DFT results

[r²SCAN] Hf3Nb2Si3 (11-22) (P6_3/mcm): surface energy = 2.24 J/m²
[r²SCAN] Na2BiNbO6 (R3), (01-12) surface (remark: may be polar): surface energy = 0.95 J/m²
[r²SCAN] Cu3Si2AsSe4 (0 0 1) (Cm): surface energy = 0.37 J/m²
[r²SCAN] (NH4)3NaSn4F12 (1 1 0) (P1): surface energy = 0.19 J/m²
[r²SCAN] LiCr4N5 (1 3 0) (I4/m): surface energy = 1.23 J/m²
[r²SCAN] Nb5WOs2 (R-3m), (11-23) surface: surface energy = 3.13 J/m²
[r²SCAN] Mg3Ni2 (1 0 1) (P4_2/mnm), no spin: surface energy = 1.05 J/m²
[r²SCAN] monazite NdVO4 (0 1 0): surface energy = 0.66 J/m²
[r²SCAN] Cu4ScSe4 (0001) (P-3m1): surface energy = 0.21 J/m²
[r2SCAN+rVV10] MgCd2ZnS4 (1 0 2) (I-4): surface energy = 0.66 J/m²
[r2SCAN+D4] HgF2 (0001) (P-3m1): surface energy = 0.15 J/m²
[r²SCAN] Sr4HfIr2TaO12 (0 0 1) (P-1): surface energy = 1.36 J/m²
[r²SCAN] Hf2RePt (3 3 1) (Fm-3m): surface energy = 2.22 J/m²
[r²SCAN] LaRu2Ge2 (0 0 1) (I4/mmm), another cut: surface energy = 1.28 J/m²
[r²SCAN] Ag13Zn2 (1 0 -1) (P-1): surface energy = 0.96 J/m²
[r²SCAN] Ca2VO4 (2 0 1) (Pbam): surface energy = 0.68 J/m²
[r²SCAN] GaAs3O9 (Cc), (010) surface: surface energy = 1.06 J/m²
[r²SCAN] TlAl2N2 (0001) (P3m1): surface energy = 0.17 J/m²
[r²SCAN] KNaB2Te2O10 (0 0 1) (Pna2_1) (remark: may be polar): surface energy = 0.86 J/m²
[r²SCAN] TiO(SO4) (Pnma), (1 0 2) surface plane: surface energy = 0.57 J/m²
[r²SCAN] Sr2Ca7(O2)(OH)16 (0 0 1) (C2/m): surface energy = 0.13 J/m²
[r2SCAN+rVV10] AlSI (1 2 0) (Pca2_1): surface energy = 0.22 J/m²
[r²SCAN] Sm3Si2B12 (0 1 0) (Cmmm): surface energy = 1.47 J/m²
[r²SCAN] Al3F11 (0 1 0) (C2/c) (remark: may be polar): surface energy = 1.13 J/m²